1. ordered Mg₀.₇₅Cd₀.₁₂₅Zn₀.₁₂₅O (space group P4/mmm), neutral O vacancy (next to 2 Cd and 4 Mg), cell size N_atoms = 32: PBEsol mean outward shift of the defect site's first shell of neighbours -0.075 Å, largest shift of a host atom 0.608 Å
2. Nb₂TaN₃ (space group P6̄m2), neutral Ta vacancy, 24-atom cell, chemical potentials of the pure elements: PBEsol formation energy 4.0 eV
3. Ti₂LaKO₆ (100) surface (space group I4̄2m), film thickness 5.5 Å: MACE-MPA-0+D3(BJ) (machine-learned potential) surface energy 1.1 J/m2
4. orthorhombic tridymite (SiO₂) (space group C222₁), (110) face, film thickness 13.2 Å: WC (remark: doubtful: it includes the strain energy of another functional's geometry) surface energy 1.8 J/m2; vs measured: SiO2 (phase not stated): mean surface energy 0.3 J/m²